Task: estimate the r²SCAN+U result for monoclinic Pt13V8O42 (C2/m) (remark: the magnetic order is undecided).
Answer: largest atomic moment 0.88 μB, magnetisation 0.07 T and lead of parallel spins over the best other order -1 meV per magnetic atom

Task: estimate the PBEsol result for cubic Nb6InSn (Pm-3).
Answer: energy of formation -0.11 eV per atom